1. RhSn2 in Fm-3m: BEEF-vdW (remark: doubtful: it includes the strain energy of another functional's geometry) total energy with respect to the Fddd structure -40.53 meV per atom